Computed values

Compound  Symmetry  System  observed  Method  Remark  Formation enthalpy [eV/atom]
TaRuP  Pnma  -  -  MS-PBEl  doubtful: it includes the strain energy of another functional's geometry  -0.76
SrCaPd2Al6  Amm2  -  -  LDA  doubtful: it includes the strain energy of another functional's geometry  -0.56
Ca$_{2}$SrUO$_{6}$  R$\bar{3}$  -  -  r2SCAN  -  -3.33
Cs$_{4}$CrS$_{4}$  I$\bar{4}$2m  -  -  MS2  doubtful: it includes the strain energy of another functional's geometry  -1.17
Bi$_{4}$As$_{2}$S$_{3}$  P$\bar{3}$m1  -  -  MS2  doubtful: it includes the strain energy of another functional's geometry  -0.17
Pd$_{3}$Au$_{4}$  Immm  -  -  WC  doubtful: it includes the strain energy of another functional's geometry  -0.06
In2SnS  I-42d  -  -  GAM  -  -0.09
Be$_{4}$ZnTe$_{5}$  I$\bar{4}$m2  -  -  HSE06  -  -0.50
IrPtRh4Ni2Al8  Imm2  -  -  vdW-DF-cx  doubtful: it includes the strain energy of another functional's geometry  -0.90
Zr$_{7}$TiSi$_{8}$  Cm  -  -  TM  doubtful: it includes the strain energy of another functional's geometry  -1.06
ZrNiSi  Pnma  -  -  r2SCAN  -  -0.94
LaPd$_{6}$Bi  P4/mmm  -  -  OFR2  -  -0.49
Ba$_{2}$CdIn$_{7}$  P$\bar{4}$m2  -  -  PBEsol  -  -0.40
AgTl$_{5}$  I4/mcm  -  -  HSE06  -  0.07
CuPbF$_{6}$  P3  -  -  PBEsol  doubtful  -1.73
GaS  P63/mmc  started as wurtzite  GaS (hexagonal, P63/mmc): formation enthalpy = -209.2 kJ/mol, or -1.084 eV/atom (298 K)  PBEsol  -  -0.36
LiAlS2  R-3m  -  -  RPA@r2SCAN  -  -1.37
LaTiNi$_{2}$Ge$_{2}$  P$\bar{3}$m1  -  -  PBEsol  -  -0.79
Mn$_{2}$NiO$_{2}$F$_{5}$  P$\bar{1}$  -  -  PBE+U  -  -2.25
Ta$_{2}$P  I4/mcm  -  -  HSE06  -  -0.75
HfGeW2Si2  Amm2  -  -  HSE06  -  0.09
LuNiP$_{2}$  P4/nmm  -  -  MACE-MPA-0 (machine-learned potential)  -  -0.94
Hf$_{5}$C$_{4}$S  R$\bar{3}$m  -  -  SevenNet-0 (machine-learned potential)  -  -1.16
HgMg2Zn2SeTe4  Cm  -  -  r2SCAN  -  -0.71
HgMn$_{2}$GeO$_{6}$  R3  -  -  PBEsol  -  -1.41
ZnPbHg$_{6}$Se$_{8}$  Pm  -  -  PET-OMAD-S (machine-learned potential)  -  -0.25
AgCu$_{2}$PbSe$_{4}$  I$\bar{4}$2m  -  -  r2SCAN  -  -0.24
Ti$_{5}$In$_{2}$N$_{3}$  R$\bar{3}$m  -  -  PET-OMat-S (machine-learned potential)  -  -1.24
CoNi$_{2}$Ge  P4/mmm  -  -  AM05  doubtful: it includes the strain energy of another functional's geometry  -0.23
potassium hexafluororuthenate(V)  R$\bar{3}$  -  -  vdW-DF-cx  doubtful: it includes the strain energy of another functional's geometry  -2.29
ZnPbSSe  R3m  -  -  LDA  -  -0.50
K$_{4}$Ca$_{4}$AsP$_{3}$  P$\bar{1}$  -  -  BEEF-vdW  doubtful: it includes the strain energy of another functional's geometry  -0.83